Simulation summary

OH-terminated amorphous SiO$_2$ (4.1 OH nm⁻²), isopropoxodimethylaluminium adsorbed on a full inhibitor layer of bis(dimethylamino)dimethylsilane (bound by SiMe2(NMe2)2 + H* → SiC4H12N* + C2H7N; 2.1 per nm²), 1.45 nm² cell, gas at 10 Pa | transition-state theory on rev-vdW-DF2//r2SCAN+rVV10 (remark: not checked against measurements; one patch of a glass that a learned potential made; the slab has a lower form; with estimated vibrations) | log₁₀ of the equilibrium fractional surface coverage of the undissociated molecule at 250 °C, reactions excluded -5.2
gaseous ZnMe2(PH3)⁺, doublet, cation of: dimethyl(phosphine)zinc | ωB97X-D3(BJ) | shortest centre–ligand Zn–C bond distance 1.957 angstrom | max. central atom-ligand distance d(Zn-C) 2.230 angstrom | Zn–P separation 2.408 angstrom | C-Zn-C bond angle 103 deg | θ$_{min}$(C–Zn–P) 107 deg | largest angle subtended at Zn by C and P 150 deg
vacuum-separated HfO$_2$ (001) slab containing 6 cation planes and constructed from the non-centrosymmetric orthorhombic structure (space group Pca2_1), polar axis c, 1×2 cell, with 2 × (OH⁻ added on the positive face and H⁺ added on the negative face), doped with 1 Be for Hf and 1 O vacancy per 52 Å² cell, dopants in the outermost cation layer at the polarization's positive face | PBEsol on r2SCAN+rVV10 geometries (remark: not checked against measurements; includes a lasting rearrangement of the host; sensitive to the arrangement of H) | vacuum-level offset of the doped film minus that of the undoped film (positively polarized surface relative to negatively polarized surface) 0.19 eV
amorphous InGaZnO4, Ga atom (bonded to 4 O; 2.65 Å from the defect) at an O vacancy (charge 0; the missing O was bonded to 1 In, 1 Ga and 2 Zn; nearest metals In at 1.7 Å, Zn at 1.9 Å, Zn at 2.1 Å, Ga at 2.6 Å and In at 3.3 Å) | HSE06 on r2SCAN geometries (remark: such values missed their lab check; a learned potential made the glass; the sign means little, as η is near 1) | ⁷¹Ga NMR quadrupolar coupling parameter C_Q 23.5 MHz